Simulation summary

crystal; symmetry; case; experimental value; method; result
LiAsO2; P4/nmm; -; -; r²SCAN+D3(BJ); "optical reflectance for 589 nm light 26.56 %; refractive index at 589 nm 3.006; absorption index k at 589 nm 0.571; refractive index at 193 nm 1.420; absorption index k at 193 nm 1.052"
IrNi6; R-3m; -; -; r²SCAN; "ρ 11.37 g cm⁻³; average nearest-neighbor distance 2.471 angstrom; lattice parameter a 2.550 angstrom; unit cell dimension c 42.37 angstrom; average nearest-neighbor distance at the 12-coordinate Ni site 2.516 angstrom"
CoAg2; I4/mmm; -; -; WC; net spin moment 0.6 μB/atom
SrPdSb2O6; R3; -; -; PBEsol; E_f -1.3 eV atom⁻¹
L10 NiPt; P4/mmm; (100) in-plane biaxial strain of -1.2%; unstrained Pt0.5Ni0.5 (alloy, disordered fcc, Fm-3m): band gap = 0 eV (a metal, no gap); PBEsol+DMFT; calculated band gap Eg 0.0 eV
SrCu4Sn2; I4/mcm; (001) in-plane biaxial strain of -1.2%; -; HSE06; mean atomic volume 19 Å^3/atom
ordered PtIn0.75Al0.25; I4/mmm; -; -; r²SCAN; density of states within about 0.2 eV of the Fermi energy 0.332 states/eV per atom
CoNiAl3; Imm2; -; -; r²SCAN; d_max from Co to its first coordination shell 2.439 angstrom
gadolinium aluminum garnet (Gd3Al5O12); -; -; -; r²SCAN; "GH 108.8 GPa; Hill Young's modulus EH 272.9 GPa; elastic stiffness constant C11 331.4 GPa; elastic stiffness constant C12 111.7 GPa; elastic stiffness constant C44 108.1 GPa; maximum spin magnetic moment on a single atom 6.930 Bohr magnetons"
PbVO3; P2_1/m; (010)-layered antiferromagnetic order; -; optB88-vdW; maximum spin magnetic moment on a single atom 0.901 Bohr magnetons
Pt5Al7; Amm2; on the lattice of Ag5Al7; -; PBEsol; density of states within about 0.4 eV of the Fermi energy 0.405 states/eV per atom
Sc4NO3; Pm-3m; -; -; HSE06; mean atomic volume 11 Å^3/atom